First-principles data

ZnO, substitutional Li on the Zn site neighboring the Zn vacancy (Li_{Zn}–V_{Zn}), -2 charge state, S = 1/2, symmetry close to C1
functional: r2SCAN on HSE06 geometries
integrated spin density summed over all Li sites: 0.00 electrons
integrated spin density summed over all O sites: 0.97 electrons
integrated spin density summed over all Zn sites: 0.04 electrons